Simulation summary

A Ga atom (bonded to 4 O; 2.83 Å from the defect) at interstitial H (charge -1; as H on metal; nearest metals In at 1.8 Å, Ga at 1.9 Å, Ga at 2.5 Å, Ga at 2.8 Å and In at 3.8 Å) in a-InGaZnO₄ (cooling rate 3 K/ps) was studied in r²SCAN (remark: such values missed their lab check; a learned potential made the glass; usually not the lowest form at this charge; includes a lasting rearrangement of the glass), where its ⁷¹Ga quadrupolar coupling constant C_Q equals 15.7 MHz and its quadrupolar asymmetry equals 0.69.